Calculated properties

With transition-state theory on optB88-vdW//r2SCAN+rVV10 (no better than guessing on published processes), we obtain for the initial uptake of methoxo(methyl)bis(methylcyclopentadienyl)hafnium after the inhibitor acetic acid (100 Pa; a layer with a one-molecule gap in each cell wherever it stays) on clean Cu(111) surface versus an a-SiO<sub>2</sub> surface with 4.1 OH groups per nm² (gas-phase precursor at a pressure of 10 Pa) (remark: r2SCAN+rVV10 missed its lab check on sticking probabilities; first steps on ideal surfaces, not a film's selectivity; one patch of a glass that a learned potential made; the reference surface relaxed to a lower form; the slab has a lower form; this approach missed its lab check on selectivity; uptake on Cu(111) is rough) a log10 of the uptake rate on Cu(111) over that on SiO2 (150 °C) of -10.4.